Computed values

1. HfZrO4 [Pc], tungsten incorporated on the hafnium sublattice paired with strontium incorporated on the hafnium sublattice, polar orthorhombic phase, Hf/Zr in alternating (001) planes, q = -2, S = 1, approx. C1 symmetry: r2SCAN on HSE06 geometries sum of Hf atomic spin populations 0.02 electrons, sum of O atomic spin populations 0.43 electrons, sum of Sr atomic spin populations 0.00 electrons, sum of W atomic spin populations 1.46 electrons, sum of Zr atomic spin populations 0.08 electrons
2. SiH2Cl adsorbed on Si-terminated NbSi2(10-12) precovered with 9.1 Cl per nm², 1.53 nm² cell: rev-vdW-DF2 (remark: the surface itself rearranges; the layer rearranges into a higher form than its reference, and a lower one may exist; an adsorbed state may be short-lived; the layer has a lower arrangement that the search missed; the search may have missed a lower arrangement of the layer; may include a further rebuilding of the surface) adsorbate net charge from Bader charge analysis 0.04 e, ΔWF on adsorption 0.08 eV, highest adsorbate normal-mode frequency (harmonic approximation) 2191 cm⁻¹